Computed values

* HfO₂ in Pca2₁, substitutional Co on the Hf site: r²SCAN (remark: this charge state isn't settled) closest cobalt–oxygen distance, charge state +2 1.83 Å, Co dopant offset from the lattice site at q = +2 0.33 Å, closest cobalt–oxygen distance, charge state +1 1.71 Å, Co dopant offset from the lattice site at q = +1 0.34 Å, closest cobalt–oxygen distance, charge state -3 1.97 Å, Co dopant offset from the lattice site at q = -3 0.79 Å
* amorphous In-Ga-O with In:Ga = 1:2, O atom (bonded to 2 In and 2 Ga at 1.90 to 2.29 Å), pristine structure from quench run 3: r²SCAN (remark: such values missed their lab check; a learned potential made the glass; the sign means little, as η is near 1) ¹⁷O QCC (C_Q) -2.78 MHz, asymmetry parameter η of the electric field gradient tensor 0.90
* interstitial H near the Al₂O₃–InAs(001) interface (In-terminated InAs), 0.1 Å into the amorphous Al2O3 from interface 2, the lower cation-terminated (001) face of InAs against Al2O3, bonded to 1 O at charge +1, bonded to 1 O at charge -1: HSE06 (remark: one site in one model; one charge is only metastable; includes a wider rearrangement of the stack; the H stays a proton, with its electrons on the stack's own atoms; an unsure charge correction; this method missed its lab check) Et − Ev (+1/-1), InAs 0.77 eV, trap depth below the InAs conduction band edge, +1/-1 transition -0.53 eV, Et − Ev (+1/-1), a-Al₂O₃ 2.61 eV, trap depth below the conduction band of amorphous Al₂O₃, +1/-1 transition 2.83 eV
* amorphous SiO2 with 4.1 OH per nm², band of the Mo-Cl stretch of Cl bonded to Mo (one mode per cell) at the reacting site after the step O-H* + O-MoCl4* → (O)2MoCl3* + HCl (earlier: MoCl5 binds at O-H and loses Cl as HCl), 1.5 nm² cell: r²SCAN+rVV10 (remark: not checked against measurements; one small patch, and a learned potential made the glass; the product may have lower forms; less sure, as it couples to atoms that were held) per-cell infrared absorption intensity for light polarized normal to the surface 46 km/mol
* 4H-SiC in P6₃mc, Ni at an interstitial site, 4H, charge state +1, 1 unpaired electron(s), free-carrier–phonon scattering omitted, defect density 1e20 cm⁻³: r²SCAN + T-matrix and Boltzmann transport (remark: this method missed its lab check on dopants that give free carriers; the defect's scattering is probably a little low; leaves out scattering by the defect's spin or reorientation; rough, as its electronic state depends on the k-points) mean inverse phonon lifetime at 2 THz from defect-induced force-constant changes alone 0.093 ns⁻¹, mean inverse phonon lifetime at 3 THz from defect-induced force-constant changes alone 0.55 ns⁻¹, mean inverse phonon lifetime at 4 THz from defect-induced force-constant changes alone 2.3 ns⁻¹, mean inverse phonon lifetime at 6 THz from defect-induced force-constant changes alone 23 ns⁻¹, mean inverse phonon lifetime at 8 THz from defect-induced force-constant changes alone 78 ns⁻¹, mean inverse phonon lifetime at 12 THz from defect-induced force-constant changes alone 100 ns⁻¹
* ZrC in Fm3̄m, substitutional Os on the Zr site, chemical potentials bounded by the elemental phases or spontaneous vacancy formation, competing compounds not considered: RPBE on r²SCAN geometries (remark: not checked against measurements) dissolution energy of Os from bulk Os (Zr-rich) 3.21 eV, dissolution energy of Os from bulk Os (C-rich) 2.34 eV
* (CH3)2NNH2 adsorbed on Ru(0001) precovered with 2.9 PF3 per nm², 1.02 nm² cell: rev-vdW-DF2 (remark: this method missed its lab check on clean surfaces) surface binding energy of the adsorbate, Eb (negative if bound) -2.14 eV, change in E_ads with respect to the pristine surface (positive = less strongly bound) -0.34 eV
* •N≡Ga3 dangling bond with an added H, near the interface of Si₃N₄ on polar-face GaN, Si₃N₄/GaN interface 2, nitrogen-polar (0001̄) orientation of the GaN, 1.0 Å into the GaN: HSE06 (remark: one site in one model; shallow levels aren't counted; a lower structure may be missing; a form with H as a separate proton is probably lower) defect charge q stable over the whole GaN bandgap 0.00 e
* reactant complex of the gas-phase reaction Hf(CH3O)3Cp + cyclo[NHSiH2NHSiH2] → Hf(NHSiH2NHSiH2OCH3)(CH3O)2Cp, singlet; second reactant: a molecular model of a silazane ring of two Si; surface modeled: silicon nitride: r²SCAN-D4//ωB97X-D3(BJ) (remark: not checked against measurements; a structure keeps a stray imaginary mode) 298 K enthalpy referenced to the isolated reactants -29.8 kJ mol⁻¹
* amorphous In-Ga-Zn oxide (In:Ga:Zn = 3:2:1), O atom (bonded to 2 In and 1 Ga; 2.62 Å from the defect) at interstitial H (charge -1; as H on metal; nearest metals In at 1.9 Å, In at 1.9 Å, Zn at 2.3 Å, In at 2.7 Å and Ga at 3.3 Å): LAK on r²SCAN geometries (remark: such values missed their lab check; a learned potential made the glass; usually not the lowest form at this charge) ¹⁷O QCC (C_Q) 4.02 MHz
* HfF₄(100) facet, ligand transfer F* + TiCl4 → Cl* + TiFCl3, which hands Cl to a top Hf atom (originally bonded to 6 F; already with 1 Cl in place of as many F), 1.52 nm² supercell: RPBE//r²SCAN+rVV10 (remark: r2SCAN+rVV10 missed its lab check on barriers; a lower path may exist; the barrier may be largely the molecule's release from another site) forward activation barrier starting from the adsorbed reactant 1.01 eV, ETS − E_separated reactants 1.95 eV, ETS − E_products(ads) 0.99 eV
* Na on W's site in amorphous W36Si14N50, mean over sites: RPBE on r²SCAN geometries (remark: not checked against measurements; a learned potential made the glass) site-substitution energy against elemental bulk Na and W 0.09 eV